Task: estimate the r2SCAN+rVV10 result for a shorted capacitor of tetragonal (P42/nmc) Hf0.5Zr0.5O2 (100) between Ni(001) electrodes (8 cation planes thick, ordered alloy, clamped to the polar phase's lattice, pseudocubic indices, fourfold axis in the plane along the polar phase's long axis, fcc Ni strained to fit the film, abrupt single-domain model, at the narrower of its two interfaces) (remark: not checked against measurements).
Answer: density of atomic contacts across the interface between film-side O and electrode-side Ni 15.1 per nm², shortest contact distance between film O and electrode Ni atoms 1.94 angstrom, mean interfacial bond length between film O and electrode Ni 1.99 angstrom, density of atomic contacts across the interface between film-side Zr and electrode-side Ni 15.1 per nm², shortest contact distance between film Zr and electrode Ni atoms 2.71 angstrom and mean interfacial bond length between film Zr and electrode Ni 3.17 angstrom